crystal; symmetry; theory; volume [Å³ per atom]
rhombohedral Ga2 Ge1 Te1; No. 166; r²SCAN; 21.9